First-principles data

[rev-vdW-DF2+U] MgZnSe2 (Cm): theoretical smallest direct gap = 1.915 eV
[GLLB-SC] YGaAl4N6 (Cm): theoretical band gap = 4.7 eV
[DFT-PBEsol] zinc-blende SiGe (F-43m), -1% [111] uniaxial strain: hole mass (harmonic mean over directions) = 0.150 m_e, energy relative to the unstrained cell = 1.123 meV/atom, uniaxial stress, positive in tension = -1.621 GPa
[DFT (r2SCAN)] wurtzite InP (P63mc), +2% uniaxial strain along [0001], other dimensions held: energy relative to the unstrained cell = 4.243 meV/atom, uniaxial stress, positive in tension = 2.606 GPa